Compound; Space group; Functional; Formation energy [eV per atom]
PuH2Br6; C2/c; r2SCAN+rVV10; -0.96
ordered In0.5Al0.5Se; C2/c; r2SCAN+rVV10; -0.79